formula  symmetry  case  functional  remark  result
Mo2AlSb3  P-4m2  -  DFT-PBEsol  -  frequency of the lowest Γ-point optical mode (negative values denote imaginary frequencies) 103.0 1/cm
Lu$_{2}$PtO$_{2}$  I4/mmm, #139  -  SevenNet-l3i5 (machine-learned potential)  -  compression modulus 81 GPa
MgInGaO4  R3m  -3% biaxial strain in the (0001) plane  WC  -  theoretical minimum direct energy gap 2.319 eV
AuAlSeS  P$\bar{1}$, #2  -  DFT-PBEsol  -  mean atomic volume 20.1 Å^3/atom
MgPt$_{2}$Ni  Cmmm, #65  +4.5% shear strain between [010] and [100]  PBEsol+DMFT  -  long-time d-shell moment in the paramagnet (maximum over sites) 0.328 μB; largest instantaneous d-electron local moment 1.051 μB; QP mass enhancement 1.679
MnCoNiMg  F$\bar{4}$3m, #216  -  PET-OMat-S (machine-learned potential)  -  polycrystalline P-wave velocity 5.727 km s⁻¹; polycrystalline transverse sound velocity 3.245 km s⁻¹; Debye temperature derived from elastic moduli 462.8 K
SrBrI  P4/nmm  -  DFT-r2SCAN  -  mean atomic volume 35.1 Å^3/atom
MgTaIrZn  F-43m  -  optB88-vdW  without LO-TO splitting  maximum zone-center phonon frequency (no LO-TO splitting) 294 1/cm